Rh-Co compound Rh₃Co₇ in Amm2
functional: HISS
net magnetic moment μ: 1.59 Bohr magnetons per atom

BaAlBO₃F₂ in P6₃/m, neutral O monovacancy (V_O), 48-atom cell, μ_i = μ_i(pure element)
functional: MACE-MPA-0 (machine-learned potential)
formation enthalpy: 6.26 eV

barium silver bismuth phosphide BaAg₂BiP in P4/nmm
functional: r2SCAN meta-GGA
a: 4.682 Å
unit cell dimension c: 11.54 Å

Sc-Hf-Ir compound Sc₂HfIr₂ in P3̄m1
functional: rev-vdW-DF2
mean density of states in a window of roughly ±0.4 eV centred on E_F: 0.611 states/eV per atom